Calculated properties

| Compound | Space group | Case | Theory | Remark | Result | lab value |
|---|---|---|---|---|---|---|
| rhombohedral Sc2InGaO6 | R3 | - | r2SCAN | - | static k value 16.4 | - |
| orthorhombic TiNbO4 | Pmn2_1 | - | PBEsol | doubtful: it includes the strain energy of another functional's geometry | heat of formation -2.91 eV per atom | - |
| cubic PdFe | Pm-3m | - | MS2 | not the ground state | DOS within ~0.2 eV of E_F 0.947 states/eV per atom; mean carrier speed at the Fermi energy 3.634 10⁵ m/s; spin polarization P close to the Fermi level -73.44 %; maximum spin magnetic moment on a single atom 3.129 Bohr magnetons | PdFe (CuAu (L1_0) type, ordered, P4/mmm): ordered moment = 2.9 μB (for Fe, extrapolated to 0 K, neutron diffraction and magnetization) |
| WMoS4 | - | sheet, -2% uniaxial strain in its plane, at right angles to a shortest lattice vector | PBEsol | doubtful | electron effective mass 0.69 m₀ | - |
| cubic PbNi3Ti4O12 | Im-3 | - | r2SCAN | - | net spin moment 0.30 μ_B/atom | - |
| monoclinic BaCaHf2O6 | Pm | - | MACE-MPA-0 (machine-learned potential) | doubtful | lowest Γ-point phonon frequency excluding acoustic modes (imaginary reported as negative) 67.67 cm⁻¹ | - |
| GeSi5N8 | I-4 | +3% biaxial strain in the (100) plane | r2SCAN+D3(BJ)-ATM | - | ε_∞ (isotropic average) 4.618; directionally averaged long-wavelength refractive index 2.149 | - |
| orthorhombic CoAgInSb | Pmn2_1 | - | PET-OMat-S (machine-learned potential) | - | heat of formation 0.09 eV per atom | - |
| orthorhombic Cs2Pb2Cl5Br | Cmmm | - | PBEsol | - | calculated band gap 1.89 eV | - |
| NaFeO2 | C2/m | +1% biaxial strain in the (100) plane | LDA+U | - | maximum spin magnetic moment on a single atom 4.149 Bohr magnetons | unstrained NaFeO2 (β, Pna21): ordered moment = 4.2 μB (for Fe, 290 K) |
| InGa4AlN6 | P3m1 | -3% uniaxial strain along [0001], other dimensions held | PBE0@PBE | - | calculated lowest direct bandgap 3.169 eV | - |
| orthorhombic RuFe | Cmmm | - | r2SCAN | - | net spin moment 2.01 μ_B/atom | - |
| rhombohedral GaAlO3 | R3c | - | MACE-MPA-0+D3(BJ) (machine-learned potential) | - | energy relative to the R32 ordering with 71% unlike pairs -7.959 meV per atom | - |
| SeMoO6 | P4/mmm | - | PBEsol+U | - | mean atomic volume 12.8 Å3/atom | - |
| cubic Li2TaNbO6 | Fm-3m | - | PBE | - | electron effective mass 0.41 m₀ | - |
| tetragonal BAsO4 | I-4 | on the lattice of BPO4 | PBEsol | - | static k value 5.9 | - |
| Tl2Ga2Se3Te | P3m1 | - | r2SCAN+D3(BJ) | - | mean atomic volume 29.0 Å3/atom | - |
| trigonal CuHfN2 | P3m1 | -1.5% uniaxial strain along [0001] | PBE | - | calculated band gap 0.00 eV | - |
| hexagonal Li2MnMo3O8 | P6_3mc | - | MACE-MPA-0 (machine-learned potential) | doubtful: it relaxed to a cell whose proportions differ from the given one's by over 8% | lowest Γ-point phonon frequency excluding acoustic modes (imaginary reported as negative) 42.25 cm⁻¹ | - |
| monoclinic Zr2TiPtSi4 | Pm | +2% biaxial strain in the (100) plane | r2SCAN | - | distance from silicon to the furthest atom in its first coordination sphere 3.189 Å; relative change in the (100) interplanar spacing -1.786 % | - |
| TaNbN2 | P-6 | -2.4% biaxial strain in the (0001) plane | PBE | doubtful | strain energy 26.96 meV per atom | - |
| monoclinic Mg4ZnCdO6 | Pm | - | PBE0 | - | calculated lowest direct bandgap 4.888 eV | - |
| trigonal Al2YLuO6 | P3m1 | - | SevenNet-l3i5 (machine-learned potential) | without LO-TO splitting | ω_max(Γ) 834 cm⁻¹ | - |
| AgSi2 | I4/mcm | - | r2SCAN | - | heat of formation 0.68 eV per atom | - |